At the r2SCAN on HSE06 geometries level, a Ca–Ca defect pair (Ca_Ga–Ca_Ga) in hexagonal gallium(III) nitride (charge -1, spin 1/2, about Cs symmetry, nucleus: Ga with 4 N at 1.94 to 1.96 Å, 3.36 Å from the atom with the most spin) shows a CQ(⁶⁹Ga) of 3.96 MHz and a Voronoi spin population of the atom of -0.002 electrons.
At the PBEsol on HSE06 geometries level, Au on Ga's site in beta-Ga2O3 (space group C2/m) (charge -1, spin 1/2, on the Ga site with 6 O at a mean 2.00 Å, about C1 symmetry, nucleus: Ga with 4 O at 1.80 to 1.86 Å, 3.37 Å from the atom with the most spin) shows a CQ(⁶⁹Ga) of 20.3 MHz and a Voronoi spin population of the atom of 0.005 electrons.